DFT results

1. HfTiS4 (No. 12), sheet, 1 layer: SCAN+rVV10 (remark: doubtful: it includes the strain energy of another functional's geometry) E_f -1.63 eV per atom
2. NaLiBe2As2 (No. 164): LDA (remark: doubtful: it includes the strain energy of another functional's geometry) E_f -0.43 eV per atom
3. In8P5As3 (No. 8): MACE-MPA-0+D3(BJ) (machine-learned potential) E_f -0.18 eV per atom
4. TaMoS2Se2 (No. 10): r²SCAN+D3(BJ) E_f -0.98 eV per atom
5. ZnSiO3 (Pnc2): SevenNet-l3i5+D3(BJ) (machine-learned potential) E_f -2.06 eV per atom; vs measured: ZnSiO3 (phase not stated): formation enthalpy = -1260 kJ/mol, or -2.612 eV/atom (298 K)
6. InSbTe2 (No. 166): PBEsol E_f -0.17 eV per atom
7. V5MoRu2C2N2 (No. 5): PBEsol E_f -0.48 eV per atom
8. Al3GaSe4TeS (No. 6): PET-OMat-S+D3(BJ) (machine-learned potential) E_f -0.70 eV per atom